DFT results

| Formula | Space group | Theory | Result |
|---|---|---|---|
| YPd2Si(101) | Pnma, orthorhombic | PBEsol | surface energy γ 1.5 J/m2 |
| RhMoO4 | Cmmm, orthorhombic | r2SCAN+U | largest atomic magnetic moment 0.79 μB; net magnetization 0.01 T; magnitude of the spin polarisation of the Fermi-level density of states 25 %; energetic preference for ferromagnetism over the lowest-lying alternative ordering -4 meV per magnetic atom |
| Ta3Ir12Ge2 | Amm2, orthorhombic | r2SCAN | formation energy from the elements -0.5 eV atom⁻¹ |
| Zr19TiSnSb12N3 | P1, triclinic | r2SCAN | bulk modulus K 114 GPa |
| CrMoO6 | P21/m, monoclinic | r2SCAN+U+rVV10 | bulk modulus K 46 GPa |
| Rb2GaO2F | Pna21, orthorhombic | r2SCAN | formation energy from the elements -2.2 eV atom⁻¹ |
| TmCo2Si2 | I4/mmm, tetragonal | r2SCAN | bulk modulus K 166 GPa |
| Sr2Pb2TeSe3(100) | I4/mmm, tetragonal | r2SCAN+rVV10 | E_vac − E_VBM 4.3 eV |
| Zr4ON3 | Cmmm, orthorhombic | r2SCAN | shear modulus G 129 GPa; Young's modulus of elasticity 328 GPa |
| BaCeO3(101) | Pnma, orthorhombic | r2SCAN | surface energy γ 0.8 J/m2 |
| Ge2SiP4(001) | I-42m, tetragonal | r2SCAN | surface energy γ 0.7 J/m2 |
| LuMn23Co24 | I4/mmm, tetragonal | r2SCAN | largest atomic magnetic moment 3.14 μB; net magnetization 1.95 T; magnitude of the spin polarisation of the Fermi-level density of states 79 %; energetic preference for ferromagnetism over the lowest-lying alternative ordering 10 meV per magnetic atom |